Calculated properties

According to PBEsol, HfZrGe2O8 (Cmmm) has an effective mass of electrons of 0.35 m0.